Compound  Space group  Method  Remark  Magnetic moment per atom [μB per atom]
AuAgS  #11  r2SCAN  -  0.00
AlTa3  #63  r2SCAN  -  0.00
WC-type HfS  P-6m2  PBEsol  -  0.00
InSb(P2O7)2  Pna21  r2SCAN  -  0.00
TiHf2N  #65  r2SCAN  -  0.00
Bi24Sb2O41  #16  r2SCAN  -  0.00
LaRbSe4  #125  HSE06  -  0.00
Y2MgPd3  P4/mmm  r2SCAN  -  0.00
Cd3Sc  #194  r2SCAN  -  0.00
Sr4Cd3Si5  P63/mmc  r2SCAN  -  0.00
NiV2As3  #12  r2SCAN  -  0.00
Co12Fe5Tb2  #166  r2SCAN  4f moments left out  1.73
CdNaSbS3  #15  r2SCAN  -  0.00
PdLaSiH  #187  r2SCAN  -  0.00
BiSc2O  #129  r2SCAN  -  0.25
AgMgLu  #189  r2SCAN  -  0.00
GaAl3As4  P-43m  HSE06  -  0.00
MnZn3S4  #121  r2SCAN+U  -  0.00
Ir5V  #123  r2SCAN  -  0.00
Pd4SrP2  #136  r2SCAN  -  0.00
ZrCu2Ba2S5  #12  r2SCAN  -  0.00
AlLa3S6  #36  HSE06  -  0.00
Hg4SrCs  #191  r2SCAN  -  0.00
TaTiGaO6  #102  HSE06  -  0.00
chalcopyrite silver indium disulfide  -  r2SCANh  -  0.00
gold (Au)  -  revTPSS  -  0.00
barium diazide (Ba(N3)2)  #11  r2SCAN  -  0.00
GeAsN3  #4  HSE06  -  0.00
Ag2GaBO4  Pc  r2SCAN+rVV10  -  0.00
TaNbN  P4/nmm  r2SCAN  -  0.00
SnZnMgO4  #91  r2SCAN  -  0.00
GaNi5Fe2  #69  r2SCAN  -  1.04